tetragonal Hf-Zr-Pt compound Hf2ZrPt2 (P4/mbm)
functional: DFT-r2SCAN
optical reflectivity R at 450 nm: 54 %
optical reflectivity R at 550 nm: 57 %
optical reflectivity R at 633 nm: 60 %
optical reflectivity R at 650 nm: 61 %

orthorhombic dysprosium chromium germanide DyCr6Ge6 (Amm2)
functional: DFT-r2SCAN
occupation n_4p per Ge atom: 2.9
centroid of the occupied Ge 4p PDOS (E_F = 0): -3.51 eV

orthorhombic lanthanum nickel silicide LaNiSi2 (Cmmm)
functional: DFT-r2SCAN
electronic density of states at the Fermi level N(E_F): 0.47 per eV per atom

Ba4SrB3N6 (Im-3m)
functional: DFT-r2SCAN
Ba-5d N(E_F) per eV per Ba atom: 1.56
Sr-4d N(E_F) per eV per Sr atom: 1.06
B-2p N(E_F) per eV per B atom: 0.32
N-2p N(E_F) per eV per N atom: 0.084

tetragonal Sr-Rh-Pd-Sn compound Sr2RhPd3Sn4 (P-4m2)
functional: DFT-r2SCAN
minimum Pd–Sn interatomic distance: 2.65 angstrom
minimum Rh–Sn interatomic distance: 2.65 angstrom
minimum Sr–Pd interatomic distance: 3.48 angstrom

orthorhombic copper aluminum chloride CuAlCl4 (Pna2_1)
functional: r²SCAN+rVV10
mean atoms-in-molecules (AIM) basin volume for Cu: 14.6 Å^3
mean atoms-in-molecules (AIM) basin volume for Al: 4.6 Å^3
mean atoms-in-molecules (AIM) basin volume for Cl: 30.4 Å^3

tetragonal Ge1 Mg1 N1 Sr2 (P4/mmm)
functional: DFT-r2SCAN
main component V_zz of the EFG tensor at N: 2.16 ×10²¹ V/m²
nitrogen electric field gradient (EFG) asymmetry parameter: 0.00
absolute value of the nuclear quadrupole coupling constant of nitrogen: 1.07 MHz
highest nuclear quadrupole resonance frequency of nitrogen: 0.800 MHz

hexagonal Mo-Co compound MoCo5 (P-62m)
functional: DFT-r2SCAN
(ρλ)_max (worst transport axis): 11.0 ×10⁻¹⁶ Ω m²
degree of transport spin polarisation: -7 %